shorted FeCAP made of (111)-oriented Pca21 Hf0.5Zr0.5O2 and Ru(0001) electrodes, 6 cation planes thick, ordered alloy, hcp Ru strained to fit the film, abrupt single-domain model, polarization counted from cubic fluorite, with Ge in place of all the outermost cations at its top interface, polarized toward the top interface, at the interface that the polarization points away from / r²SCAN+rVV10 (remark: not checked against measurements; the film became distorted at an interface) / interfacial Hf–Ru contact density (Hf in the film, Ru in the electrode) 15.5 per nm² / length of the shortest contact between hafnium in the film and ruthenium in the electrode 2.99 Å / average Hf–Ru contact length (Hf in the film, Ru in the electrode) 3.43 Å